Simulation summary

* low-density amorphous InGaZnO4 (5.24 g/cm³), O atom (bonded to 3 In; 4.00 Å from the defect) at interstitial H (charge +1; as a hydroxyl; nearest metals Ga at 2.5 Å, Zn at 2.5 Å, Zn at 2.9 Å, In at 3.1 Å and In at 3.4 Å): r²SCAN (remark: not checked against measurements; a learned potential made the glass; without the cell's charged background, about 0.2 eV higher per unit of positive charge; with the core hole its sign may differ) initial-state contribution to the O 1s binding energy shift from the average over O atoms in the defect-free film -0.50 eV, O 1s binding energy shift in the initial-state approximation, relative to the same atom without the defect -0.01 eV